First-principles data

compound & method & interfacial energy σ [J/m^2] \\
\hline
TaAl3 on AlGaN2(0001) & r²SCAN & 1.29 \\
V2B3 on β-Ga2O3(001) & r²SCAN & 2.24 \\